gaseous CrO2(OEt)2, name: diethoxodioxochromium by ωB97M-V without VV10//ωB97X-D3(BJ) (remark: not checked against measurements) -> mean static electronic polarisability 14.8 Å^3
Si-Ge bond oxidation in an aqueous medium with H2SO5 as the oxidizing agent (SiGe represented by a SiH2(OH)-GeH3 cluster), microsolvated by 3 additional waters, 1 M etchant with its components preassociated, oxidation via a stepwise route by PBE0-D3(BJ)/SMD//B3LYP-D4 (remark: this method missed its lab check) -> ΔG(separated reactants → reactant complex) at 25 °C 13.2 kJ/mol, Gibbs energy of the addition intermediate at 25 °C measured from the isolated reactants 40.0 kJ/mol, Gibbs energy of the second transition state relative to the separated reactants (Si-O forms, Ge-O forms, Si-Ge breaks, O-O breaks and H transfer, 25 °C) 76.9 kJ/mol, G(product complex) − G(separated reactants) at 25 °C -444.0 kJ/mol
N_O near the a-SiO2/a-InGaZnO4 interface, 1.1 Å from interface 2 on the amorphous InGaZnO4 side by HISS (remark: one site in one model; one charge is only metastable; the defect moves or rebonds away from this site; includes a wider rearrangement of the stack; an unsure charge correction; the same calculation in HSE06 missed its lab check) -> (+4/+3) charge transition level above the VBM of amorphous InGaZnO4 5.67 eV
chd adsorbed on Rh(111) precovered with 1.9 (Cp) per nm², 1.57 nm² cell, chd: 1,3-cyclohexadiene by rev-vdW-DF2 (remark: this method missed its lab check on clean surfaces) -> chemisorption or physisorption energy (negative if bound) -2.15 eV
HfS2 (P-3m1) with Re on 4.17% of the Hf sites (6.2×10²⁰ cm⁻³), bulk layered crystal, periodic array of neutral dopants, at the undoped r2SCAN+rVV10 lattice, no spin-orbit coupling by r2SCAN on r2SCAN+rVV10 geometries (remark: not checked against measurements; one dopant per cell can't show mixed charge states) -> no. of free carriers per dopant (host conduction or valence band) 0.00
gaseous Ru(CH3)2(CO)2 by ωB97X-D3(BJ) -> dipole moment 2.13 D
4H-SiC, complex formed by vanadium incorporated on the Si sublattice and the C vacancy, 4H polytype, charge 0, spin 1/2, on the hexagonal site of C and the hexagonal site of Si, about Cs symmetry, nucleus: Si with 4 C at 1.87 to 1.89 Å, 5.17 Å from the atom with the most spin, mean of 2 alike by r2SCAN on HSE06 geometries -> ∫(ρ↑ − ρ↓) dV over the atom's Voronoi cell -0.007 electrons
monoclinic ZrO2, complex formed by Sc incorporated on the Zr sublattice and the O vacancy (Sc_Zr–V_O), charge 0, spin 1/2, on the O site with 3 Zr at a mean 2.09 Å, about C1 symmetry, nucleus: Sc with 6 O at 2.06 to 2.22 Å, part of the defect, 4.16 Å from the atom with the most spin by HSE06 (remark: not checked against measurements) -> C_Q(⁴⁵Sc) -29.1 MHz, asymmetry of the EFG tensor 0.20